LDA gives Ir₂Al₉ (001) (P2₁/c) (13.1 Å film) an E_vac − E_F of 4.56 eV.

GGA-PBE predicts that a (001)-oriented film of Cu₂Sb (dicopper antimonide) (about 12 Å thick) has an E_vac − E_F of 4.55 eV.

r²SCAN gives the (101) surface of TiSb2 (I4/mcm) (10.8 Å film) an E_vac − E_F of 4.26 eV.

GGA-PBE predicts that rock-salt zirconium carbide (001) (14.1 Å film) has an E_vac − E_F of 4.04 eV. In experiments on ZrC (Fm-3m), the work function is 3.8 eV.

GGA-PBE gives a (111) slab of Mo (molybdenum) (Im-3m) (7.2 Å film) an E_vac − E_F of 4.09 eV. Measurements on the (111) surface of Mo (Im-3m) find a work function of 4.3 eV (single crystal, (111) face, thermionic emission).

rev-vdW-DF2 gives the (100) surface of IrPt (C2/m) (9.0 Å film) an E_vac − E_F of 5.86 eV.

GGA-PBE gives LaZn₂InAs (100) (P4/nmm) (4.7 Å film) an E_vac − E_F of 4.12 eV.

r²SCAN gives HgGeSb₂ (11-20) (R3m) (9.0 Å film) (remark: doubtful) an E_vac − E_F of 4.51 eV.

GGA-PBE gives FeB-type hafnium monosilicide (100) (10.2 Å film) an E_vac − E_F of 2.74 eV.

GGA-PBEsol predicts that TaNbN (11-20) (P3m1) (6.2 Å film) has an E_vac − E_F of 3.68 eV.

LDA gives InBAlAs₃ (100) (Imm2) (9.6 Å film) an E_vac − E_F of 4.87 eV.

r²SCAN gives HfSe (11-20) (P-6m2) (3.5 Å film) an E_vac − E_F of 4.14 eV.

r²SCAN predicts that Ru₄Co₃ (11-20) (R-3m) (6.5 Å film) (remark: doubtful) has an E_vac − E_F of 4.51 eV.

r²SCAN predicts that the (100) surface of SrRu2As2 (I4/mmm) (6.2 Å film) has an E_vac − E_F of 3.96 eV.

GGA-PBE predicts that ordered Zr₀.₅Ti₀.₅C (010) (Pmmn) (6.8 Å film) has an E_vac − E_F of 4.05 eV.

r²SCAN gives the (010) surface of HgPb2Sn (Cm) (5.1 Å film) an E_vac − E_F of 4.08 eV.

GGA-PBEsol predicts that FeB-type titanium monosilicide (100) (Pnma) (6.5 Å film) has an E_vac − E_F of 3.04 eV.

LDA gives a (101)-oriented film of SrNi₂As₂ (about 8 Å thick (on the ordered crystal's own axes), with Ge for the outermost As) an E_vac − E_F of 4.58 eV.

GGA-PBEsol predicts that C54 titanium disilicide (001) (10.6 Å film) has an E_vac − E_F of 3.76 eV. Measurements on TiSi2 (Fddd) find a work function of 4 eV.

r²SCAN gives L21 LuAu₂In (110) (4.9 Å film) an E_vac − E_F of 4.13 eV.

r²SCAN gives a (110)-oriented film of VCoSi (about 12 Å thick (on the ordered crystal's own axes), with Ti for the outermost Si) (remark: doubtful) an E_vac − E_F of 4.24 eV.

LDA gives a nanosheet of MoReS₄ (C2/m) (2 layers) an E_vac − E_F of 4.53 eV.

GGA-PBEsol gives GdPd₃ (111) (Pm-3m) (7.1 Å film) an E_vac − E_F of 4.12 eV.

SCAN predicts that the (110) surface of zinc-blende BP (F-43m) (4.8 Å film) has an E_vac − E_F of 6.02 eV.